First-principles data

crystal; case; method; remark; result
cleavage of the Ga–O bond by aqueous Cl⁻ in the Ga(OH)2(H2O)-OGa(OH)2(H2O) cluster model of Ga2O3; 3 additional explicit H₂O, etchant at 1 mol L⁻¹, path starting with binding of the new group at the metal center; LC-ωPBE-D3(BJ)/SMD//B3LYP-D4; "this method missed its lab check; the metal has fewer neighbors than in many solids, so may react far more easily than its film; the metal may hold too few waters; ωB97M-V's barriers on metals are below measured ones; forms with a further bridge, which can be much lower, were left out"; "Gibbs energy barrier at 25 °C (largest rise from the reactants or any minimum reached first) 29.2 kJ/mol; log10 of the Eyring rate per bond in s⁻¹ (25 °C, 1 mol/L of etchant) 7.7"
aqueous Si-O scission with NH2O⁻ as the etching species (Si(OSiH3)2(OH)-OSiH3 cluster for SiO2); 3 additional explicit water molecules, 1 M etchant, associative mechanism; r2SCAN-D4/SMD//B3LYP-D4; "this method missed its lab check; B3LYP-D4 and ωB97M-V disagree, so the saddle may be misplaced; a lower path may exist"; "Gibbs energy barrier at 25 °C (largest rise from the reactants or any minimum reached first) 64.8 kJ/mol; log10 of the Eyring rate per bond in s⁻¹ (25 °C, 1 mol/L of etchant) 1.4"
aqueous GeH2(SiH3)-OH + HCl reaction (Ge–O cleavage, SiGe cluster model); reactants plus 3 explicit H2O, preformed etchant complex conc. 1 M, associative mechanism; DLPNO-CCSD(T)/CBS//B3LYP-D4 plus ωB97M-V/SMD solvation; this method missed its lab check; "Gibbs energy barrier at 25 °C (largest rise from the reactants or any minimum reached first) 30.7 kJ/mol; log10 of the Eyring rate per bond in s⁻¹ (25 °C, 1 mol/L of preassociated etchant) 7.4"
NH4⁺-assisted cleavage by F⁻ of the Si–O bond in a Si(OSiH3)F2-OSiH3 cluster representing SiO2 in water; 3 extra explicit H2O, [preassociated etchant] = 1 M, associative alternative to the lowest-energy path found; PBE0-D3(BJ)/SMD//B3LYP-D4; this method missed its lab check; Gibbs energy barrier at 25 °C (largest rise from the reactants or any minimum reached first) 53.3 kJ/mol
the aqueous cleavage of the Si-O bond of Si(NH2)(OH)2-OSiH3 (a cluster model of silicon oxynitride) by OH⁻; 3 further explicit waters, etchant at 1 mol/L, associative path; LC-ωPBE-D3(BJ)/SMD//B3LYP-D4; this method missed its lab check; "Gibbs energy barrier at 25 °C (largest rise from the reactants or any minimum reached first) 44.5 kJ/mol; log10 of the Eyring rate per bond in s⁻¹ (25 °C, 1 mol/L of etchant) 5.0"
SiH2(SiH2)3 + OH⁻ reaction in water (Si-Si cleavage at SiH2-SiH2, ring cluster model of a-Si); direct mechanism with no adduct intermediate, 3 additional explicit waters, etchant concentration 1 mol/L; ωB97M-V/C-PCM//B3LYP-D4; this method missed its lab check; "Gibbs energy barrier at 25 °C (largest rise from the reactants or any minimum reached first) 49.9 kJ/mol; log10 of the Eyring rate per bond in s⁻¹ (25 °C, 1 mol/L of etchant) 4.1"
rupture of the Si–O linkage of Si(OSiH3)(OH)2-OSiH3 (a molecular model of SiO2) on attack by HF together with CH3COOH in water; reactants plus 3 explicit H2O, preformed etchant complex conc. 1 M, associative mechanism; ωB97M-V/SMD//B3LYP-D4; this method missed its lab check; "Gibbs energy barrier at 25 °C (largest rise from the reactants or any minimum reached first) 54.3 kJ/mol; log10 of the Eyring rate per bond in s⁻¹ (25 °C, 1 mol/L of preassociated etchant) 3.3"
solution-phase oxidation by HO2⁻ of the Si–Sn linkage in SiF3–SnH3 (a cluster mimicking SiGeSn, with water as solvent); 1 M etchant, +3 explicit H2O, multi-step oxidation; LC-ωPBE-D3(BJ)/SMD//B3LYP-D4; "this method missed its lab check; B3LYP-D4 and ωB97M-V disagree, so the saddle may be misplaced"; "Gibbs energy barrier at 25 °C (largest rise from the reactants or any minimum reached first, even off the path) 66.1 kJ/mol; log10 of the Eyring rate per bond in s⁻¹ (25 °C, 1 mol/L of etchant) 1.2"
aqueous Si-Ge scission with HF2⁻ as the etching species (SiH2(OH)-GeH3 cluster for SiGe); 3 additional explicit water molecules, 1 M etchant, associative mechanism; PBE0-D3(BJ)/SMD//B3LYP-D4; "this method missed its lab check; ωB97M-V's barriers for Ge and SiGe are far above those from measured etch rates"; "Gibbs energy barrier at 25 °C (largest rise from the reactants or any minimum reached first) 51.6 kJ/mol; log10 of the Eyring rate per bond in s⁻¹ (25 °C, 1 mol/L of etchant) 3.8"
acid-assisted Si–Br hydrolysis of SiH3-Br in water (acid: H3O⁺); 3 additional explicit water molecules, 1 M etchant, associative mechanism; PBE0-D3(BJ)/SMD//B3LYP-D4; "this method missed its lab check; rough, as its top isn't a saddle; probably too high, as the hydronium must stay beside the bond"; "Gibbs energy barrier at 25 °C (largest rise from the reactants or any minimum reached first) 53.0 kJ/mol; log10 of the Eyring rate per bond in s⁻¹ (25 °C, 1 mol/L of etchant) 3.5"
the aqueous cleavage of the Si-N bond of Si(NHSiH3)2(OH)-NHSiH3 (a cluster model of silicon nitride) by NH2OH (by its O); 3 further explicit waters, etchant at 1 mol/L, an alternative to the lowest path found, associative path; r2SCAN-D4/SMD//B3LYP-D4; "this method missed its lab check; ωB97M-V's Si-N barriers are far below those from measured etch rates"; Gibbs energy barrier at 25 °C (largest rise from the reactants or any minimum reached first) 55.3 kJ/mol
rupture of the silicon-silicon bond in SiH(OSiH3)2-SiH3 (a molecular model of native oxide on Si) on attack by the HF2⁻ ion in water; 3 additional explicit water molecules, 1 M etchant, associative mechanism; r2SCAN-D4/SMD//B3LYP-D4; "this method missed its lab check; rough, as its top isn't a saddle"; "Gibbs energy barrier at 25 °C (largest rise from the reactants or any minimum reached first) 59.5 kJ/mol; log10 of the Eyring rate per bond in s⁻¹ (25 °C, 1 mol/L of etchant) 2.4"